DFT results

| formula | space group | case | theory | E_f [eV] |
|---|---|---|---|---|
| RbTlIn2I4 | P2/m | neutral vacant iodine site (next to 3 In, 1 Rb and 2 Tl), 32-site supercell, all Δμ = 0 relative to the elemental phases | PBEsol | 2.82 |